First-principles data

Task: estimate the r2SCAN+D3(BJ) result for C<sub>4</sub>O<sub>2</sub>S<sub>4</sub> (#14) (at 1.5 GPa).
Answer: directional harmonic mean hole mass ⟨1/m<sub>h</sub>*⟩⁻¹ 2.497 mₑ

Q: What does r2SCAN give for Cs<sub>3</sub>MoO<sub>3</sub>Br<sub>3</sub> (#146)?
A: The directional harmonic mean hole mass ⟨1/m<sub>h</sub>*⟩⁻¹ is 1.547 mₑ.